{"compound": "Si2N2O/Si(001)", "system": "Si atom (bonded to 1 H at 1.47 Å, 1 O at 1.66 Å and 2 N at 1.70 to 1.71 Å; 2.1 Å from the defect's centre; 3.5 Å into the amorphous Si2N2O from the interface) at an N vacancy (charge 0; spin moment 1 μB; 2.7 Å into the amorphous Si2N2O from the interface) in a stack", "method": "HSE06", "remark": "one small model of the interface; atoms move off their sites", "IAO atomic charge of silicon in the electronic ground state [e]": 1.37}
{"compound": "Si4O5N2/Si(001)", "system": "Si atom (bonded to 3 Si at 2.37 to 2.45 Å; 3.2 Å from the defect's centre; 0.8 Å into the Si from the interface) at an O vacancy with added F (charge -1; 2.1 Å into the amorphous Si4O5N2 from the interface) in a stack", "method": "HSE06", "remark": "one small model of the interface", "IAO atomic charge of silicon in the electronic ground state [e]": -0.32}